DFT results

1. amorphous InGaZnO4 of low density (5.53 g/cm³), O atom (bonded to 1 In, 1 Ga and 1 Zn; 2.91 Å from the defect) at an O vacancy (charge 0; the missing O was bonded to 2 Ga and 2 Zn; nearest metals Ga at 1.2 Å, Zn at 1.8 Å, Zn at 1.9 Å, Ga at 2.6 Å and Ga at 2.9 Å): LAK on r2SCAN geometries (remark: such values missed their lab check; a learned potential made the glass) ¹⁷O quadrupolar coupling constant C_Q 3.84 MHz
2. In-Ga-Zn oxide (amorphous, 1:3:2 metal atomic ratio), O atom (bonded to 1 In and 2 Ga; 3.10 Å from the defect) at an O vacancy holding one H (charge +1; as H on metal; the missing O was bonded to 1 In and 2 Ga; nearest metals Ga at 1.9 Å, Ga at 1.9 Å, In at 2.7 Å, Zn at 3.4 Å and In at 3.5 Å): LAK on r2SCAN geometries (remark: such values missed their lab check; a learned potential made the glass) ¹⁷O quadrupolar coupling constant C_Q 5.69 MHz
3. In-Ga-Zn oxide (amorphous, 1:2:1 metal atomic ratio), O atom (bonded to 1 In, 1 Ga and 1 Zn; to 1 In, 1 Ga and 2 Zn without the defect; 2.77 Å from the defect) at interstitial H (charge -1; as H on metal; nearest metals Zn at 1.6 Å, Ga at 1.8 Å, In at 3.1 Å, Ga at 3.2 Å and Ga at 3.2 Å): LAK on r2SCAN geometries (remark: such values missed their lab check; a learned potential made the glass; usually not the lowest form at this charge) ¹⁷O quadrupolar coupling constant C_Q 4.46 MHz
4. amorphous In-Ga-Zn oxide (In:Ga:Zn = 10:1:1), O atom (bonded to 3 In; 3.31 Å from the defect) at an O vacancy (charge +2; the missing O was bonded to 4 In; nearest metals In at 2.2 Å, In at 2.5 Å, In at 2.6 Å, In at 2.6 Å and In at 3.7 Å): r2SCAN (remark: such values missed their lab check; a learned potential made the glass) ¹⁷O quadrupolar coupling constant C_Q 5.44 MHz, η_Q 0.60
5. amorphous Ga2O3 (a-Ga2O3), O atom (bonded to 3 Ga; 3.73 Å from the defect) at interstitial H (charge -1; as a hydroxyl; nearest metals Ga at 2.6 Å, Ga at 2.6 Å, Ga at 2.8 Å, Ga at 2.8 Å and Ga at 2.9 Å): HSE06 on r2SCAN geometries (remark: such values missed their lab check; a learned potential made the glass; metals trap two of the electrons, and in HSE06 such forms are almost never as stable as charge +1) ¹⁷O quadrupolar coupling constant C_Q 3.94 MHz
6. amorphous In-Ga-O with In:Ga = 3:1, O atom (bonded to 3 In and 1 Ga; 2.81 Å from the defect) at interstitial H (charge -1; as H on metal; nearest metals In at 1.9 Å, In at 2.0 Å, Ga at 3.0 Å, In at 3.1 Å and In at 3.4 Å): LAK on r2SCAN geometries (remark: such values missed their lab check; a learned potential made the glass; usually not the lowest form at this charge; includes a lasting rearrangement of the glass) ¹⁷O quadrupolar coupling constant C_Q -3.46 MHz
7. amorphous In-Zn oxide (In:Zn = 1:1), O atom (bonded to 3 In and 1 Zn; 3.59 Å from the defect) at interstitial H (charge -1; as a hydroxyl; nearest metals Zn at 2.4 Å, Zn at 2.5 Å, In at 2.5 Å, In at 2.6 Å and In at 2.7 Å): LAK on r2SCAN geometries (remark: such values missed their lab check; a learned potential made the glass; it may ionize in a larger cell; metals trap two of the electrons, and in HSE06 such forms are almost never as stable as charge +1; includes a lasting rearrangement of the glass) ¹⁷O quadrupolar coupling constant C_Q 2.16 MHz
8. amorphous In-Ga-Zn oxide (In:Ga:Zn = 2:1:3), O atom (bonded to 3 In and 1 Zn; to 3 In and 2 Zn without the defect; 3.16 Å from the defect) at an O vacancy (charge 0; the missing O was bonded to 1 In and 2 Zn; nearest metals In at 1.2 Å, Zn at 2.3 Å, Zn at 2.4 Å, In at 3.0 Å and Zn at 3.1 Å): LAK on r2SCAN geometries (remark: such values missed their lab check; a learned potential made the glass; includes a lasting rearrangement of the glass) ¹⁷O quadrupolar coupling constant C_Q 2.10 MHz